Computed values

At the HSE06 level, ordered SnS1.5Se0.25Te0.25 (space group R3m, #160) (sheared by +5.4% between the [11-20] and [0001] axes) shows a mean NN distance of 2.590 Å, a minimum distance from Sn to its nearest neighbors of 2.543 Å and a maximum distance from Sn to its first-shell neighbors of 2.889 Å.

According to HSE06+D3, In2Al5GaTe4S4 (space group Cm) (+3.6% biaxial strain in the (100) plane, other dimensions held) has a mean NN distance of 2.547 Å, a minimum distance from Ga to its nearest neighbors of 2.495 Å and a maximum distance from Ga to its first-shell neighbors of 2.548 Å.

At the PBEsol level, the V-Pt-Ni compound V2PtNi3 (space group P4/mmm, #123) (in the V2FeNi3 lattice) shows a mean NN distance of 2.479 Å and a mean distance d_avg of the 12 nearest atoms from the Pt site of 2.561 Å.

According to HSE06, RbCl2 (rubidium chloride) (space group I4/mmm, #139) (+3% (110) biaxial strain, out-of-plane dimension fixed) has a mean NN distance of 2.769 Å, a minimum distance from Cl to its nearest neighbors of 2.036 Å and a maximum distance from Cl to its first-shell neighbors of 2.992 Å.

At the r2SCAN level, Ni3In (space group Pm-3m) (+1.8% shear strain between [110] and [001]) shows a mean NN distance of 2.599 Å, a minimum distance from Ni to its nearest neighbors of 2.599 Å and a maximum distance from Ni to its first-shell neighbors of 2.632 Å.

According to PBEsol, MnCo2Pt8 (space group C2/m) (-3% biaxial strain in the (100) plane, other dimensions held) has a mean NN distance of 2.593 Å, a minimum distance from Mn to its nearest neighbors of 2.632 Å and a maximum distance from Mn to its first-shell neighbors of 2.705 Å.

According to r2SCAN, TiCr2 (space group Fd-3m) (+2.4% uniaxial strain along [111], other dimensions held) has a mean NN distance of 2.553 Å, a minimum distance from Cr to its nearest neighbors of 2.407 Å and a maximum distance from Cr to its first-shell neighbors of 2.446 Å.

According to r2SCAN, CdMnSe2 (cadmium manganese selenide) (space group Cm, #8) (+1.6% (001) biaxial strain, out-of-plane dimension fixed) has a mean NN distance of 2.591 Å, a minimum distance from Mn to its nearest neighbors of 2.558 Å and a maximum distance from Mn to its first-shell neighbors of 2.601 Å.

According to r2SCAN, TiRh4Zn2Ge (titanium rhodium zinc germanide) (space group P4/mmm, #123) (+2% (001) biaxial strain, out-of-plane dimension fixed) has a mean NN distance of 2.627 Å, a minimum distance from Ti to its nearest neighbors of 2.664 Å and a maximum distance from Ti to its first-shell neighbors of 2.664 Å.

At the r²SCAN+rVV10 level, Hf3SSe2Te3 (space group P3m1, #156) (+1.6% (0001) biaxial strain, out-of-plane dimension fixed) shows a mean NN distance of 2.747 Å, a minimum distance from Hf to its nearest neighbors of 2.563 Å and a maximum distance from Hf to its first-shell neighbors of 2.868 Å.

According to PBEsol, the Co-Cu compound CoCu3 (space group Cmcm, #63) (↑↑↓↓ spin order) has a mean NN distance of 2.438 Å.

According to r2SCAN, NiAs-type ScTe (space group P63/mmc) (-1.5% biaxial strain in the (10-10) plane, other dimensions held) has a mean NN distance of 2.921 Å, a minimum distance from Te to its nearest neighbors of 2.921 Å and a maximum distance from Te to its first-shell neighbors of 2.929 Å.

According to r2SCAN, the Ti-In-Sn compound TiInSn (space group Cmcm, #63) (in the ZrInSn lattice) has a mean NN distance of 2.971 Å and a mean distance d_avg of the 12 nearest atoms from the Ti site of 3.202 Å.

According to r2SCAN, MnGe2O5 (space group P-1) (on the lattice of HgGe2O5) has a mean NN distance of 1.838 Å and a mean distance d_avg of the 7 nearest atoms from the Mn site of 2.396 Å.

At the r2SCAN level, Ti4O5 (titanium oxide) (space group I4/m, #87) (+3% [001] uniaxial strain, lateral dimensions fixed) shows a mean NN distance of 2.038 Å, a minimum distance from O to its nearest neighbors of 2.008 Å and a maximum distance from O to its first-shell neighbors of 2.143 Å.

At the HSE06 level, ordered GaP0.5Sb0.5 (space group Pmc21, #26) (in the Al2PSb lattice) shows a mean NN distance of 2.450 Å and a mean distance d_avg of the 4 nearest atoms from the Ga site of 2.520 Å.

At the r2SCAN level, Cr2Se3 (chromium selenide) (space group P-31c, #163) (+3% (0001) biaxial strain, out-of-plane dimension fixed) shows a mean NN distance of 2.567 Å, a minimum distance from Cr to its nearest neighbors of 2.562 Å and a maximum distance from Cr to its first-shell neighbors of 2.595 Å.

At the HSE06 level, Al2Ga2AgCu3Te8 (space group C2, #5) (+1.6% (001) biaxial strain, out-of-plane dimension fixed) shows a mean NN distance of 2.651 Å, a minimum distance from Te to its nearest neighbors of 2.619 Å and a maximum distance from Te to its first-shell neighbors of 2.778 Å.

According to PBEsol, PbB2S4 (space group I422, #97) (in the PbB2Se4 lattice) has a mean NN distance of 2.141 Å and a mean distance d_avg of the 2 nearest atoms from the S site of 1.965 Å.

At the HSE06 level, CdGa4Sb4S (space group R3m) (+2.4% uniaxial strain along [11-20], other dimensions held) shows a mean NN distance of 2.589 Å, a minimum distance from Ga to its nearest neighbors of 2.325 Å and a maximum distance from Ga to its first-shell neighbors of 2.677 Å.

At the r2SCAN level, SrZrF6 (strontium zirconium fluoride) (space group Fm-3m, #225) (in the SrTiF6 lattice) shows a mean NN distance of 2.025 Å and a mean distance d_avg of the 6 nearest atoms from the Zr site of 1.986 Å.

According to r²SCAN+rVV10, NiSeBr (space group C2/m) (on the lattice of PdSeBr) has a mean NN distance of 2.344 Å and a mean distance d_avg of the 4 nearest atoms from the Ni site of 2.353 Å.

At the r2SCAN level, a 2D sheet of As2Te3 shows a mean NN distance of 2.693 Å, a geometric thickness (center to center of the outermost atoms) of 6.142 Å, an a of 4.017 Å, a cell length b of 10.31 Å and an avg. 1NN shell distance (As site) of 2.816 Å.

According to HSE06, CdPb3Zn4Se8 (space group P3m1) (on the lattice of CdHg3Zn4Se8) has a mean NN distance of 2.525 Å and a mean distance d_avg of the 4 nearest atoms from the Pb site of 2.815 Å.